First-principles data

the reaction SiH4* + Br* → SiH3* + HBr* on Si-terminated Mo3Si(110); RPBE//rev-vdW-DF2; transition-state energy relative to the separately adsorbed reactants: 1.30 eV
reaction MoCl5* + Si* → MoCl4* + SiCl* on Si-terminated tetragonal MoSi2(112) precovered with 16.9 Si per nm², supercell area of 1.24 nm²; r²SCAN+rVV10//rev-vdW-DF2 (remark: the same calculation in rev-vdW-DF2 missed its lab check on clean surfaces' barriers; the surface itself rearranges; the layer rearranges into a lower form than its reference; the layer has a lower arrangement that the search missed); transition-state energy relative to the separately adsorbed reactants: 0.98 eV
reaction Al(N(CH3)2)3* + Ni(tmeda)Cl2* → Al(N(CH3)2)3Cl* + Ni(tmeda)Cl* on Al/Ni-terminated NiAl(110), tmeda: tetramethylethylenediamine; RPBE//rev-vdW-DF2 (remark: only an estimate, as no saddle converged); transition-state energy relative to the separately adsorbed reactants: 0.94 eV
reaction MoCl4* + B* → MoCl3* + BCl* on Mo(110) precovered with 23.2 B per nm², supercell area of 1.12 nm²; optB88-vdW//rev-vdW-DF2 (remark: the same calculation in rev-vdW-DF2 missed its lab check on clean surfaces' barriers; an adsorbed state may be short-lived; the barrier may be too high, as the path starts above the reactants' lowest state); transition-state energy relative to the separately adsorbed reactants: 0.92 eV
surface step TiF4* + AlCl2* → AlCl2F* + TiF3* on the aluminum-terminated (110) face of Al3Ti; RPBE//rev-vdW-DF2; transition-state energy relative to the separately adsorbed reactants: 0.62 eV
reaction Rh(MeCp)* + O* → Rh* + cyclo[C(CH3)(O)CHCHCHCH]* on Rh(111); r²SCAN+rVV10//rev-vdW-DF2 (remark: the same calculation in rev-vdW-DF2 missed its lab check; the saddle is only one stage's, and another may be higher; a much lower path may exist; DFT didn't follow the whole path; the slab's lower magnetic state isn't used); transition-state energy relative to the separately adsorbed reactants: 2.19 eV
Me-amd* + N2H4* → HMe-amd* + NH2NH* on the Ru(10-11) surface, HMe-amd: N,N'-dimethylacetamidine, Me-amd: N,N'-dimethylacetamidinate; r²SCAN+rVV10//rev-vdW-DF2 (remark: the same calculation in rev-vdW-DF2 missed its lab check); transition-state energy relative to the separately adsorbed reactants: 0.74 eV
the reaction RhF6* + SiH3* → RhF5* + SiH3F* on Si-terminated MnP-type RhSi(011) (axes b < a < c); r²SCAN+rVV10//rev-vdW-DF2 (remark: the same calculation in rev-vdW-DF2 missed its lab check; only an estimate, as no saddle converged); transition-state energy relative to the separately adsorbed reactants: 0.74 eV
Zn(C2H5)* + H* → Zn* + C2H6* on the Ir(111) surface; r²SCAN+rVV10//rev-vdW-DF2 (remark: the same calculation in rev-vdW-DF2 missed its lab check); transition-state energy relative to the separately adsorbed reactants: 1.03 eV
surface step TiF4* + H* → TiF3* + HF* on γ-TiAl(110) terminated by Al; r²SCAN+rVV10//rev-vdW-DF2 (remark: the same calculation in rev-vdW-DF2 missed its lab check; the slab's lower magnetic state isn't used; the top lies below the separated reactants or products); transition-state energy relative to the separately adsorbed reactants: 2.86 eV
conversion of TaBr2* + H* to TaBr* + HBr* on the N termination of ε-TaN(10-11); RPBE//rev-vdW-DF2 (remark: only an estimate, as no saddle converged); transition-state energy relative to the separately adsorbed reactants: 2.97 eV
surface step TaF5* + SiH3* → TaF4* + SiH3F* on the silicon-terminated (10-12) face of TaSi2; rev-vdW-DF2 (remark: this method missed its lab check; the saddle is only one stage's, and another may be higher; DFT didn't follow the whole path); transition-state energy relative to the separately adsorbed reactants: 0.64 eV
reaction TiI4* + Si* → TiI3* + SiI* on Si-terminated TiSi(210) (axes b < c < a); r²SCAN+rVV10//rev-vdW-DF2 (remark: the same calculation in rev-vdW-DF2 missed its lab check); transition-state energy relative to the separately adsorbed reactants: 0.29 eV
CH2CHCH* + O* → CH2CCH* + OH* step on the (111) surface of Cu; RPBE//rev-vdW-DF2; transition-state energy relative to the separately adsorbed reactants: 1.08 eV
CH3C(O)O* + O* → CH2C(O)O* + OH* step on the (111) surface of Ni; optB88-vdW//rev-vdW-DF2 (remark: the same calculation in rev-vdW-DF2 missed its lab check; the barrier may be too low, as DFT didn't follow the whole path); transition-state energy relative to the separately adsorbed reactants: 1.49 eV
Al(CH3)2* + CoCl2* → Al(CH3)2Cl* + CoCl* step on the (110) surface of CoAl with mixed Al/Co termination; r²SCAN+rVV10//rev-vdW-DF2 (remark: the same calculation in rev-vdW-DF2 missed its lab check; the energy of spin polarization is rev-vdW-DF2's; the saddle has no imaginary mode on a rigid slab; close to its periodic image, so may depend on the cell's size; may be too high, as its change with spin is borrowed; a lower path, on which other bonds change too, may exist; the barrier may be too low, as DFT didn't follow the whole path; the slab's lower magnetic state isn't used); transition-state energy relative to the separately adsorbed reactants: 0.55 eV